Calculations on zinc replacing arsenic in Mn₄AlC₂As (P6̄m2) (1 out of 4) with AM05 (remark: doubtful) yield a total spin moment per cell of 30.61 μ_B. Calculations on a neutral indium vacancy defect (site 2 of 2) in MgIn₂VO₆ (R3) (periodic cell with 40 atoms) with r²SCAN+D3(BJ)-ATM yield a total spin moment per cell of 1 μ_B and a maximum spin magnetic moment on a single atom of 0.804 μ_B. Calculations on rhenium replacing platinum in cooperite (platinum monosulfide) (1 out of 16) with GGA-PBEsol yield a total spin moment per cell of 3 μ_B and a maximum spin magnetic moment on a single atom of 1.451 μ_B. With LDA, we obtain for Re substituting for Mn in MnCu2In (Fm-3m) (1 in 8) (remark: doubtful) a total spin moment per cell of 27.11 μ_B. Calculations on a neutral hafnium vacancy defect in Hf₂WIrO₈ (Cmmm) (periodic cell with 24 atoms) with r²SCAN (remark: doubtful) yield a total spin moment per cell of 2 μ_B and a maximum spin magnetic moment on a single atom of 0.835 μ_B. Calculations on a neutral scandium vacancy defect (site 1 of 3) in Y₂Sc₃InN₆ (Pm) (periodic cell with 24 atoms) with MVS (remark: doubtful: the moment doesn't fit the electron count, so bands are partly filled on this k-mesh) yield a total spin moment per cell of 2.594 μ_B and a maximum spin magnetic moment on a single atom of 0.314 μ_B. With GGA-PBEsol, we obtain for phosphorus replacing oxygen in zircon-type lutetium orthovanadate (12.5% P-doped) a total spin moment per cell of 1 μ_B and a maximum spin magnetic moment on a single atom of 0.351 μ_B. With HSE12, we obtain for neutral Cm replacing cadmium in Cm₃CdO₄ (R3̄m) (periodic cell with 32 atoms) a total spin moment per cell of 7.341 μ_B and a maximum spin magnetic moment on a single atom of 6.574 μ_B. With TASK, we obtain for a neutral silver vacancy defect in Pt₂AgSe₄ (P2/m) (periodic cell with 28 atoms) (remark: doubtful: the moment doesn't fit the electron count, so bands are partly filled on this k-mesh) a total spin moment per cell of 0.743 μ_B and a maximum spin magnetic moment on a single atom of 0.172 μ_B. Calculations on sodium replacing strontium (10-fold site) in palmierite-type strontium orthovanadate (1 out of 6) with r²SCAN yield a total spin moment per cell of 1 μ_B and a maximum spin magnetic moment on a single atom of 0.162 μ_B. With r²SCAN+D3(BJ), we obtain for arsenic replacing oxygen in montroydite (mercury(II) oxide) (Pnma) (1 out of 16) a total spin moment per cell of 1 μ_B and a maximum spin magnetic moment on a single atom of 0.320 μ_B. Calculations on K substituting for Sc in wolframite-type ScNbO4 (P2/c) (1 in 8) with MS-PBEl yield a total spin moment per cell of 1.999 μ_B and a maximum spin magnetic moment on a single atom of 0.428 μ_B. With GGA-PBEsol, we obtain for a neutral hydrogen interstitial defect in CsAcSSe (R3m) (periodic cell with 28 atoms) (remark: doubtful) a total spin moment per cell of 1 μ_B. Calculations on magnesium replacing gallium in InGaAl₂O₆ (R3m) (1 out of 4) with r²SCAN yield a total spin moment per cell of 0.997 μ_B and a maximum spin magnetic moment on a single atom of 0.471 μ_B. Calculations on chlorine replacing oxygen in CsCoC₄O₄ (I4̄) (1 out of 16) with rMS-RPBEl yield a total spin moment per cell of 0.999 μ_B and a maximum spin magnetic moment on a single atom of 0.336 μ_B. Calculations on niobium replacing gallium in chalcopyrite copper gallium selenide (1 out of 10) with mTASK yield a total spin moment per cell of 2 μ_B and a maximum spin magnetic moment on a single atom of 1.613 μ_B.